r2SCAN+rVV10 gives Al$_{0.67}$Sc$_{0.33}$N with 16.7% cation-site Ga doping in the layered-hexagonal (h-BN-type) phase, layers held planar (lattice-matched in plane to wurtzite (0001), biaxially strained by -3%, one SQS supercell (Al$_{24}$Sc$_{16}$Ga$_{8}$N$_{48}$)) (remark: not checked against measurements) a cell length a of 3.172 Å and a c-axis lattice parameter of 4.829 Å.

transition-state theory on ωB97M-V//r2SCAN+rVV10 gives the reaction MoO2Cl* → MoO2* + Cl* (further dissociation; following MoO2Cl2 → MoO2Cl* + Cl*; the grafted Mo is bonded to two O of the surface) on bare anatase TiO2(101) (1.16 nm² cell) (remark: not checked against measurements) a log₁₀ of the first-order rate constant for barrier crossing at 100 °C, in s⁻¹ of -1.3, a log₁₀ of the first-order rate constant for barrier crossing at 200 °C, in s⁻¹ of 1.6, a log₁₀ of the first-order rate constant for barrier crossing at 300 °C, in s⁻¹ of 3.4 and a log₁₀ of the first-order rate constant for barrier crossing at 400 °C, in s⁻¹ of 4.7.

r2SCAN+rVV10 on rev-vdW-DF2 geometries predicts that an ordered monolayer of the phosphonic acid C4H11O3P (R-PO(OH)2 → RPO3* + H2, R = butyl) on clean tungsten (110) surface (areal density 3.54 nm⁻², 1-molecule supercell) (remark: not checked against measurements) has an energy change per molecule on reaction of the gas with the uncoated surface (negative if energy is released) of -3.79 eV and a substrate work function before coating of 5.02 eV.

scalar-relativistic ωB97M-V gives an isolated system of one neutral argon atom and one neutral copper atom (lowest state found, head-on (180° c.m. scattering), c.m. energies) (remark: not checked against measurements) a distance of closest approach at 1000 eV of 0.501 Å and a distance of closest approach at 3000 eV of 0.3332 Å.

DFT (PBEsol) gives randomly placed Ti atoms on Si sites in TiSi2 (Cmcm) (3.0 per 100 lattice sites, or 5% of the Si sites) a typical nearest-neighbour Ti–Ti separation of 3.17 Å, a typical separation of Ti from its nearest Si neighbour of 2.55 Å and a typical nearest-neighbour Si–Si separation of 2.46 Å.

r2SCAN+rVV10//rev-vdW-DF2 predicts that Mo(C$_{6}$H$_{6}$)$_{2}$ (g) + 9 CH$_{3}$OH (g) = Mo (s) + 9 CO (g) + 12 CH$_{4}$ (g) (remark: this method missed its lab check, putting depositions too far uphill) has a reaction energy from total electronic energies of 0.11 eV, a reaction free energy ΔG(T = 200 °C, p$_{i}$ = 1 bar for each gas) of -8.57 eV, a reaction free energy ΔG(T = 300 °C, p$_{i}$ = 1 bar for each gas) of -10.13 eV and a reaction free energy ΔG(T = 400 °C, p$_{i}$ = 1 bar for each gas) of -11.67 eV.

HSE06-D3(BJ)//r2SCAN+rVV10 gives the reaction PH3(g) + H* → PH2* + H2(g) (exchange with a surface group; the two bonds swap partners) at a surface Si atom that is rebonded to a step on H-passivated Si(001)-(2×1) with rebonded SB step edges (4.73 nm² slab cell) (remark: not checked against measurements) an energy barrier measured from the adsorbed state of 2.19 eV, an energy of the transition state above the separated reactants of 1.84 eV, an activation energy of the reverse reaction starting from the adsorbed products of 2.26 eV and an overall kinetic barrier for reaction and desorption (largest cumulative climb between any state and a later one) of 2.19 eV.

DFT (r2SCAN) gives charge-compensated Lu-doped tetragonal ZrO$_{2}$ (P42/nmc) with Lu on 6.25% of cation sites and vacancies on 1.56% of O sites (on a (001) polar-phase template at 0% epitaxial strain, in its own energetically favored orientation, one Zr$_{30}$Lu$_{2}$O$_{63}$ quasirandom configuration) (remark: not checked against measurements) a computed VBM–CBM gap (counting any defect levels) of 4.40 eV.

r2SCAN-D4//ωB97X-D3(BJ) gives Nb⁺ production in the gas phase through e⁻ + NbS → Nb⁺ + S + 2e⁻ (remark: not checked against measurements; an atom's spin-orbit lowering may be too small) a thermochemical threshold at 0 K of 12.46 eV.

DFT (r2SCAN) predicts that O vacancy in the vicinity of the a-InGaZnO$_{4}$/a-SiO$_{2}$ interface (at a depth of 5.6 Å in amorphous SiO$_{2}$ from interface 2, 2-fold coordinated by Si) (remark: one site in one model; not converged with the cell's size; the same calculation in HSE06 missed its lab check) has an effective U for charge state +1 of -2.89 eV.

PBEsol on HSE06 geometries predicts that the P$_\text{Si}$–Mg$_\text{Si}$ complex in alpha-quartz silicon(IV) oxide (charge 0, spin 1/2, about C1 symmetry, nucleus: Si with 4 O at 1.60 to 1.65 Å, 1.65 Å from the atom with the most spin) (remark: HSE06, which gave the structure, may spread the hole too far) has a site spin magnetisation (Voronoi-cell integration) of -0.002 electrons.

r2SCAN-D4/SMD//B3LYP-D4 with no outer waters predicts that the aqueous conversion of [Mn(NH3)3(H2O)3]²⁺ (octahedral, sextet) to [Mn(NH3)3(H2O)]²⁺ (tetrahedral, sextet) (mass-balanced with liquid-phase water) (remark: not checked against measurements) has a ΔG° at 25 °C of 20.9 kJ mol⁻¹.

harmonic transition-state theory on r2SCAN+rVV10//rev-vdW-DF2 predicts that scission of surface-bound AlH(CH$_{2}$CHCH$_{2}$) into surface-bound AlH and CH$_{2}$CHCH$_{2}$ on the Al/Co termination of CoAl(110) (remark: the same calculation in rev-vdW-DF2 missed its lab check on barriers; the barrier may be too low, as DFT didn't follow the whole path; the slab's lower magnetic state isn't used) has a 200 °C forward rate constant, log10(k/s⁻¹) of 0.8, a 300 °C forward rate constant, log10(k/s⁻¹) of 3.1, a 400 °C forward rate constant, log10(k/s⁻¹) of 4.7 and a log₁₀(k_−1/s⁻¹), reverse step, per site with θ = 1 for each reacting adsorbate, T = 300 °C of 3.3.

ωB97M-V//r2SCAN+rVV10 predicts that the ligand transfer F* + AlCl(CH3)2 → Cl* + AlF(CH3)2, which hands Cl to a top Al atom (originally bonded to 3 O and 3 F) on fluorinated α-Al2O3(0001), with 15.3 F per nm² (1.37 nm² cell) (remark: not checked against measurements; a surface atom is also pulled from its site) has a reaction energy before product desorption, relative to the separated reactants of 0.62 eV.

r2SCAN ΔSCF on r2SCAN+rVV10 geometries gives a surface Ru atom (bonded to 9 Ru, and to N of the adsorbate; 1.2 Å below the adsorbate-free surface's top heavy atom) beside intact adsorbed N2O on Ru(0001) slab with an ordered (2×2) overlayer of O adatoms in threefold hcp positions (¼ monolayer) (surface coverage 0.99 nm⁻²) (remark: at best metastable, as a reacted form is lower) a Ru 3d5/2 binding energy (referenced to the Fermi level, calibrated to one measured line) of 279.73 eV, a ΔE$_{B}$(Ru 3d5/2) relative to the substrate line of -0.26 eV, a Ru 3d5/2 core-level shift excluding final-state screening, relative to the same line of the substrate of -0.27 eV and a screening component of the substrate-referenced ruthenium 3d5/2 binding-energy shift of 0.01 eV.

LAK on r2SCAN geometries gives an O atom (bonded to 1 In, 1 Ga and 2 Zn; 3.34 Å from the defect) at an O vacancy (charge +2; the missing O was bonded to 1 Ga and 2 Zn; nearest metals Zn at 2.3 Å, Zn at 3.0 Å, Ga at 3.4 Å, Zn at 3.5 Å and Ga at 3.6 Å) in InGaZnO$_{4}$ in the amorphous state (remark: such values missed their lab check; a learned potential made the glass; includes a lasting rearrangement of the glass) a ¹⁷O C_Q of -2.27 MHz.

optB88-vdW//rev-vdW-DF2 gives CF3C(O)O adsorbed on Ir(211) (remark: the same calculation in rev-vdW-DF2 missed its lab check) a ΔE$_{f}$ [H$_{2}$O(g)/CH$_{4}$(g)/HF(g)/H$_{2}$(g) reference] of 2.90 eV.

DD-PBE0 predicts that oxygen interstitial defect in a-Ga-Zn-O, Ga/Zn = 2/1 (site that forms a peroxide in charge state 0, with one O bonded to Ga at 1.94 and 1.96 Å and the other to Ga at 1.89 Å and Zn at 2.33 Å) (remark: a learned potential made the glass; not checked against measurements, and a related check on crystals missed; a single hole may be bound too weakly; one site in one model) has a (0/-1) thermodynamic transition level below the conduction band edge of 2.25 eV, a (-1/-2) thermodynamic transition level below the conduction band edge of 2.28 eV, a (0/-1) thermodynamic transition level above the valence band edge of 1.98 eV and a (-1/-2) thermodynamic transition level above the valence band edge of 1.95 eV.

transition-state theory with Eckart tunneling on ωB97M-V//ωB97X-D3(BJ) gives the ligand-exchange pathway from ScCl$_{3}$ + SiH$_{2}$Cl$_{2}$ to ScHCl$_{2}$ + SiHCl$_{3}$ in the gas phase (remark: not checked against measurements; in ωB97M-V at 300 °C it's limited by the products' separation, so only an upper bound) a log10 of the per-collision reaction probability at 100 °C in the high-pressure limit of -16.4, a log10 of the per-collision reaction probability at 200 °C in the high-pressure limit of -12.8, a log10 of the per-collision reaction probability at 300 °C in the high-pressure limit of -10.5 and a log10 of the per-collision reaction probability at 400 °C in the high-pressure limit of -9.4.

ωB97M-V/SMD//B3LYP-D4 with 12 explicit outer waters plus a DLPNO-CCSD(T) correction found without them gives the ionization of [NbO(C$_{6}$H$_{5}$O$_{2}$)(OH)$_{2}$(H$_{2}$O)] in water to its conjugate base [NbO(C$_{6}$H$_{4}$O$_{2}$)(OH)$_{2}$(H$_{2}$O)]⁻ and H⁺ (ligand, in any protonation state: catecholate) (remark: the same calculation in ωB97M-V/SMD missed its lab check; the method's mean absolute error on like measurements is 1.9 log units) a pKa (25 °C) of 2.7.

harmonic transition-state theory on optB88-vdW//rev-vdW-DF2 gives the elementary step Mo(NH$_{2}$)Br$_{2}$* → MoBr$_{2}$* + NH$_{2}$* on the Mo/N termination of β-Mo$_{2}$N(001) (remark: the same calculation in rev-vdW-DF2 missed its lab check on barriers) a 200 °C forward rate constant, log10(k/s⁻¹) of 7.2, a 300 °C forward rate constant, log10(k/s⁻¹) of 8.2, a 400 °C forward rate constant, log10(k/s⁻¹) of 9.0 and a log₁₀(k_−1/s⁻¹), reverse step, per site with θ = 1 for each reacting adsorbate, T = 300 °C of 8.5.

rev-vdW-DF2 gives the decomposition of adsorbed Al(CH$_{3}$CH(CH$_{2}$)CH$_{3}$)(acac) to adsorbed Al(acac) and CH$_{3}$CH(CH$_{2}$)CH$_{3}$ fragments on Al$_{3}$Sc(111) with Al/Sc termination (acac: acetylacetonate) (remark: this method puts whole depositions too far uphill) a reaction energy with each species adsorbed separately of 0.51 eV.

ωB97X-D3(BJ) gives the reactant adduct of the vapor-phase abstraction step AlCl3 + SiCl3 → AlCl2 + SiCl4 (spin doublet) a distance between the Al and Cl atoms whose bond is broken in the reaction of 2.10 Å, a MBO(Al–Cl) for the bond broken during the reaction of 1.14, a Si–Cl distance (bond formed in the reaction) of 3.35 Å and a Mayer bond order of the new Si–Cl bond made by the reaction of 0.07.

PBEsol with a finer k-mesh on r2SCAN+rVV10 geometries predicts that a shorted capacitor of wurtzite Al0.67Sc0.33N (0001) on Pt(111) and under Al(111) (8 cation planes thick, ordered alloy with zigzag chains of the rarer cation, fcc Pt and fcc Al strained to fit the film, abrupt single-domain model, at the bottom electrode) (remark: the same calculation in r2SCAN+rVV10 missed its lab check; an electrode reconstructed; includes any change in the interface's bonding) has an n-type SBH difference between polarization states (away from minus toward the electrode) of -0.51 eV.